Simulation summary

Sr2Cu2US5 in C2/m
functional: hybrid DFT (HSE06)
electronic permittivity: 6.10
refractive index: 2.47
birefringence: 0.232
reflectance below the gap: 0.180
electronic polarisability: 32.7 Å³ per formula unit

hexagonal InS (indium(II) sulfide) in No. 194, negative charge carriers (e⁻)
functional: HSE06 with spin–orbit coupling
highest power factor over relaxation time (with a coefficient of at least 100 microvolt per K, 300 K): 1.7 ×10¹⁰ W/(m K² s)
highest power factor over relaxation time (with a coefficient of at least 100 microvolt per K, 600 K): 4.9 ×10¹⁰ W/(m K² s)

tetragonal SnGeMoO₆ in No. 102
functional: DFT (r2SCAN)
mean phonon frequency (Sn): 210 cm-1
mean phonon frequency (Ge): 261 cm-1
mean phonon frequency (Mo): 253 cm-1
mean phonon frequency (O): 471 cm-1

rhombohedral CdZr₄P₆O₂₄ in No. 148, negative charge carriers (e⁻)
functional: r2SCAN with spin–orbit coupling
remark: The electrons are so heavy that they may hop rather than move in bands, which the calculation assumes
highest power factor over relaxation time (300 K): 0.61 ×10¹⁰ W/(m K² s)
highest power factor over relaxation time (600 K): 0.34 ×10¹⁰ W/(m K² s)
highest power factor over relaxation time (900 K): 0.46 ×10¹⁰ W/(m K² s)

orthorhombic HgAg₂GeO₄ in No. 42
functional: r2SCAN with spin–orbit coupling
remark: The undoped crystal's own electrons and holes change the coefficient by 10 μV/K or more up to 10²¹ per cm³ at 300 K, up to 10²¹ at 600 K and up to 10²¹ at 900 K, and the second set's often at heavier doping and lower temperature too. Those values, of which some even have their sign reversed, hang on the overlap, and on giving electrons and holes the same relaxation time. r2SCAN can close a real gap. HSE06 gives these bands a gap of 0.81 eV
undoped carriers of each sign (300 K): 4.9e+19 per cm³
undoped carriers of each sign (600 K): 1e+20 per cm³
undoped carriers of each sign (900 K): 1.7e+20 per cm³

hexagonal ZnRh₂NiBa₄ in No. 187, Ni 2p core-level photoemission, reference: NiAl, in space group 221
functional: DFT (r2SCAN)
binding energy from the Fermi level: 851.85 eV
binding energy shift: -0.95 eV
initial state part of the shift: -0.70 eV
screening part of the shift: -0.25 eV

rhombohedral In₄BiAgS₈ in No. 160
functional: r2SCAN with spin–orbit coupling
remark: The undoped crystal's own electrons and holes change the coefficient by 10 μV/K or more up to 10¹⁸ per cm³ at 300 K, up to 10¹⁹ at 600 K and up to 10²⁰ at 900 K, and the second set's often at heavier doping and lower temperature too. Those values, of which some even have their sign reversed, hang on the gap, and on giving electrons and holes the same relaxation time. r2SCAN usually makes a gap too narrow. HSE06 gives these bands a gap of 0.66 eV
undoped Seebeck coefficient (300 K): -336 μV/K
undoped Seebeck coefficient (600 K): -184 μV/K
undoped Seebeck coefficient (900 K): -146 μV/K

cubic GaRuFeTa in No. 216
functional: DFT (r2SCAN)
remark: signs depend on the cell's orientation
piezoelectric stress coefficient (e14): -0.31 C/m²

monoclinic ThTe₂I₂ in No. 12, temperature: 600 K
functional: r2SCAN+rVV10
frequency below which heat is carried in 100 nm grains (50%): 22 cm-1
frequency below which heat is carried in 100 nm grains (90%): 69 cm-1

tetragonal BeZnTe₂ in No. 115, temperature: 300 K
functional: r2SCAN+rVV10
lattice thermal conductivity (a): 23 W/(m K)
lattice thermal conductivity (b): 23 W/(m K)
lattice thermal conductivity (c): 19 W/(m K)

trigonal Rb₃ErP₂O₈ in No. 164
functional: hybrid DFT (HSE06)
electronic permittivity: 2.58
refractive index: 1.61
birefringence: 0.030
reflectance below the gap: 0.054
electronic polarisability: 18.5 Å³ per formula unit

orthorhombic SeO₂ (selenious anhydride) in No. 19
functional: DFT (r2SCAN)
powder d: 4.44 pm/V
largest d with pump and harmonic polarised alike: 6.07 pm/V
Miller ratio: 0.160 pm/V